Computed values

Compound, Space group, System, Method, Remark, E_surf [J/m²]
ordered In0.8Al0.2P0.6As0.4, R3m, "(11-20) surface, 6.2 Å thick film", PET-OMat-S (machine-learned potential), -, 0.56
arsenopyrite (FeAsS), -, "(001) surface, 10.5 Å thick film", PW91, doubtful: it includes the strain energy of another functional's geometry, 1.17
Th2S3-type Ti2O3, Pnma, "(100) surface, 7.9 Å film", MACE-MPA-0 (machine-learned potential), -, 0.43
InGaO3, R-3, "(0001) surface, 18.8 Å film", LDA, doubtful: it includes the strain energy of another functional's geometry, 1.37